First-principles data

Mg2GeSiO6 (R3) was studied in r2SCAN meta-GGA, where its mean electron effective mass equals 0.42 electron masses.

Within optB88-vdW, TaVO<sub>5</sub> (tantalum vanadium oxide) (P2<sub>1</sub>/m, no. 11) (strained +3.6% in shear between [100] and [010]) (remark: doubtful: the cells may differ in a second way, such as a distortion that only some of them made, so their differences needn't come from the stated change) is found to have a mean electron effective mass of 1.73 electron masses.

NaCuS (sodium copper sulfide) (P4/nmm, no. 129) (under biaxial strain of +2% in the (001) plane) was studied in DFT-LDA, where its mean electron effective mass equals 0.11 electron masses.

Within DFT-LDA, a two-dimensional (2D) nanosheet of SnGeSb<sub>4</sub>Te<sub>8</sub> is found to have a mean electron effective mass of 0.10 electron masses.

Within DFT (PBE), ordered Ge<sub>0.5</sub>Si<sub>0.5</sub>O<sub>2</sub> (P2<sub>1</sub>, no. 4) (+1% strain applied along the [100] axis) is found to have a mean electron effective mass of 0.59 electron masses.

Within DFT (PBEsol), anatase-type tin dioxide (keeping the ZrO<sub>2</sub> lattice) is found to have a mean electron effective mass of 0.18 electron masses. When unstrained SnO2 (P42/mnm) is measured, the electron mass is 0.3 m_e (density-of-states).

HfSrSi3O9 (P-6c2) was studied in BLYP, where its mean electron effective mass equals 0.49 electron masses.

Within DFT-LDA, GaAl2N3 (P3m1) (-3% biaxial strain in the (0001) plane) is found to have a mean electron effective mass of 0.32 electron masses.

Within r2SCAN+D3(BJ)-ATM, GaAlInYO<sub>6</sub> (R3, no. 146) (under biaxial strain of -0.5% in the (0001) plane) is found to have a mean electron effective mass of 0.36 electron masses.

Within r2SCAN meta-GGA, Mg<sub>4</sub>CBr<sub>4</sub> (I4/mmm, no. 139) (P = 6 GPa) is found to have a mean electron effective mass of 0.19 electron masses.

La2YScO6 (Amm2) (at 5 GPa) was studied in DFT (PBEsol), where its mean electron effective mass equals 0.96 electron masses.

Sr<sub>4</sub>Nb<sub>2</sub>O<sub>9</sub> (strontium niobium oxide) (P-3m1, no. 164) (keeping the Ba<sub>4</sub>Nb<sub>2</sub>O<sub>9</sub> lattice) was studied in DFT (PBE), where its mean electron effective mass equals 0.85 electron masses.

Within r2SCAN meta-GGA, TiZr<sub>2</sub>SiO<sub>8</sub> (Cmmm, no. 65) (-2% strain applied along the [100] axis) (remark: doubtful) is found to have a mean electron effective mass of 1.89 electron masses.

Within TPSS, ordered Ga<sub>0.5</sub>Al<sub>0.5</sub>As (Cm, no. 8) is found to have a mean electron effective mass of 0.08 electron masses.

Within DFT-LDA, orthorhombic magnesium silicon nitride (Pna2<sub>1</sub>, no. 33) is found to have a mean electron effective mass of 0.38 electron masses.

MgCdTe2 (P3m1) (+0.75% biaxial strain in the (0001) plane) was studied in DFT (PBEsol), where its mean electron effective mass equals 0.11 electron masses.

Within r2SCAN meta-GGA, ZrTe<sub>2</sub>O<sub>8</sub> (P-3m1, no. 164) is found to have a mean electron effective mass of 0.60 electron masses.

Mg<sub>2</sub>CdZn<sub>2</sub>O<sub>5</sub> (magnesium cadmium zinc oxide) (R3m, no. 160) (ε = +3% along [0001], all other strain components zero) was studied in mBJ, where its mean electron effective mass equals 0.53 electron masses.

SrPbZr<sub>2</sub>O<sub>6</sub> (strontium lead zirconium oxide) (P4/mmm, no. 123) was studied in optB88-vdW (remark: doubtful), where its mean electron effective mass equals 0.85 electron masses.

Sn<sub>3</sub>PtSe<sub>8</sub> (tin platinum selenide) (C2/m, no. 12) (under biaxial strain of +1% in the (001) plane, other dimensions fixed) was studied in rev-vdW-DF2, where its mean electron effective mass equals 0.37 electron masses.

A two-dimensional (2D) nanosheet of InBi<sub>2</sub>SbS<sub>6</sub> was studied in r2SCAN meta-GGA, where its mean electron effective mass equals 0.27 electron masses.

Within DFT (PBEsol), Ga<sub>2</sub>In<sub>2</sub>SSe<sub>3</sub> (P3m1, no. 156) (under biaxial strain of -1% in the (0001) plane) is found to have a mean electron effective mass of 0.13 electron masses.

spinel Y2CdS4 (Fd-3m) (+1% biaxial strain in the (001) plane) was studied in vdW-DF-cx, where its mean electron effective mass equals 0.22 electron masses.

MgSnZn<sub>2</sub>O<sub>4</sub> (magnesium tin zinc oxide) (P-42m, no. 111) (P = 12 GPa) was studied in WC, where its mean electron effective mass equals 0.39 electron masses.